First-principles data

As1 Ga1, As vacancy defect paired with a Ga vacancy defect (Vac$_\text{As}$–Vac$_\text{Ga}$), charge -1, spin 1/2, about Cs symmetry, nucleus: As with 4 Ga at 2.45 to 2.47 Å, 2.47 Å from the atom with the most spin | DD-PBE0 on HSE06 geometries (remark: this charge is never the stable one; the isotropic part lacks core polarization) | ⁷⁵As isotropic hyperfine coupling constant a$_{iso}$: 55.4 MHz | b(⁷⁵As) (anisotropic hf term, A∥ = a + 2b): 16.7 MHz